Simulation summary

[PBEsol on HSE06 geometries] 4H-SiC in P63mc, Mg on Si's site, 4H polytype, charge +1, spin 3/2, on the quasi-cubic site of Si, about C3v symmetry, nucleus: C with 3 Si at 1.86 Å and 1 Mg at 2.16 Å, with the most spin, mean of 4 alike: isotropic ¹³C hyperfine coupling constant = 7.51 MHz, ¹³C anisotropic hyperfine parameter b (A∥ = a + 2b) = 9.72 MHz, site spin magnetisation (Voronoi-cell integration) = 0.341 electrons